Simulation summary

[DFT-PBEsol] VTaO5 (P21/m, no. 11), +2.4% biaxial strain in the (001) plane: hole mass (harmonic mean over directions) = 2.301 m_e, mean in-plane stress, positive in tension = 4.557 GPa
[WC] LaBa2AsO6 (C2/m, no. 12), on the lattice of Ba2LaSbO6 (remark: doubtful): hole mass (harmonic mean over directions) = 1.651 m_e
[DFT-PBE] W2MoO9 (Cmmm): hole mass (harmonic mean over directions) = 1.861 m_e
[DFT-PBEsol] Sn2F3I (Cmcm, no. 63), +1% uniaxial strain along [100]: hole mass (harmonic mean over directions) = 0.584 m_e, energy relative to the unstrained cell = 0.285 meV/atom, uniaxial stress, positive in tension = 0.645 GPa